First-principles data

We ran revPBE on Mn2ZnAl(110) surface (P4/mmm) (slab thickness = 7.7 Å) and found that its net spin moment is 1.41 Bohr magnetons per atom.
When Mn3Sn(0001) surface (P6_3/mmc) (slab thickness = 6.5 Å) is calculated with DFT-PBE, the net spin moment is 1.60 Bohr magnetons per atom.
When CeB2C2 (P4/mbm) is calculated with DFT-PBEsol (remark: doubtful: the run may have ended in a false, metastable or unconverged electronic or spin state), the net spin moment is 0.00 Bohr magnetons per atom.
We ran DFT-PBEsol on CoPd(11-20) surface (R-3m) (slab thickness = 9.2 Å) and found that its net spin moment is 1.07 Bohr magnetons per atom.